Computed values

| Crystal | Symmetry | Case | Method | Remark | Result |
|---|---|---|---|---|---|
| orthorhombic Ga2B3N4As | Imm2 | in the Al2B3N4As lattice | r2SCAN+D3(BJ) | - | density of states within about 0.2 eV of the Fermi level 0.120 states/eV per atom |
| monoclinic InAl2As2Sb | Cm | in the InAl2P2Sb lattice | r²SCAN | doubtful | mean electron mass 0.33 electron masses |
| Li2V2SeTe3 | P3m1 | at 4 GPa | r2SCAN50 | - | calculated band gap 2.7 eV |
| orthorhombic Cr2NiSn3 | Cmmm | - | r²SCAN | - | energy of formation 0.1 eV per atom |
| C5H8F4N2O | C2/c | at 1.5 GPa | r2SCAN+D3(BJ) | - | lowest optical phonon at the zone centre (negative if imaginary) 20.48 cm⁻¹ |
| TaW4Mo5 | P4/mmm | - | LAK | - | reflectance at 589 nm 53.90 %; refractive index at 589 nm 3.461; extinction coefficient at 589 nm 3.183; refractive index at 193 nm 1.314; extinction coefficient at 193 nm 3.554 |
| tetragonal CoAl2 | I4/mmm | - | PBEsol+DMFT | - | largest lasting moment of a d shell in the paramagnet 0.253 μB; largest instantaneous moment of a d shell 1.331 μB; mass enhancement of the quasiparticles 1.466 |
| hexagonal Bi2Si3S9 | P63/m | - | HSE06+D3 | - | calculated smallest direct gap 2.848 eV |